Compound  Symmetry  System  Method  Remark  Result
GaNiZr  P6̄2m, no. 189  -  RPBE  not checked against measurements; the lattice has imaginary phonons at 295 K in one or more functionals  ballistic conductance per area (across the (0001) plane) 0.554 ×10¹⁵ S/m²; ballistic conductance per area (across the (10-10) plane) 0.0913 ×10¹⁵ S/m²; ballistic conductance per area (across the (11-20) plane) 0.0920 ×10¹⁵ S/m²; ballistic conductance per area (across the (10-11) plane) 0.479 ×10¹⁵ S/m²; ballistic conductance per area (mean over all planes) 0.291 ×10¹⁵ S/m²
IrZrSi  Pnma, no. 62  r2SCAN structure, axes b < a < c  LAK  -  ballistic conductance per area (across the (111) plane) 0.408 ×10¹⁵ S/m²